crystal	symmetry	case	functional	remark	result
RuIn3	P42/mnm	(100) surface, ending in half a plane of In over RuIn2, from the bulk band edges	DFT-HSE06	-	electron affinity (EA) 3.58 eV
monoclinic AgAcCaTe3	P21/m, no. 11	Ag-on-Ca antisite	r2SCAN+rVV10 with HSE06 band edges	further charges may be stable	acceptor ionization energy (0/-1) 0.30 eV; (0/-1) level's depth below the conduction band minimum 1.18 eV